Computed values

At the r²SCAN with HSE06 band edges level, the N(Se) defect in RhPSe [#198] shows a no. of unpaired e⁻ (charge 0) of 1 and a no. of unpaired e⁻ (charge -1) of 0.00.